First-principles data

compound, symmetry, case, method, remark, result
perovskite polymorph of BaZrO3, -, "(001)-oriented film under -1% biaxial strain, space group I4/mcm, pseudocubic setting with a ≤ b", GGA-PBEsol, the same calculation in r2SCAN+rVV10 missed its lab check; r2SCAN+rVV10 missed a lab check of how strain shifts anatase's soft mode, polar soft-mode frequency ωSM along a 116 cm^-1; b-axis soft-mode frequency 116 cm^-1; soft-mode frequency along the c axis 123 cm^-1; soft-mode share of the a-axis lattice permittivity 0.46; fraction of the b-axis ionic permittivity due to the soft mode 0.46; c-axis soft-mode contribution normalized to the c-axis ionic dielectric constant 0.50
Pt5MgP, P4/mmm, r²SCAN geometry, LAK, -, "product of bulk resistivity and electron mean free path for current along a, with constant mean free path 15.4 ×10⁻¹⁶ Ω m²; ρ₀λ product along c (constant mean free path approximation) 14.8 ×10⁻¹⁶ Ω m²; ρλ (constant λ, from direction-averaged σ) 15.2 ×10⁻¹⁶ Ω m²"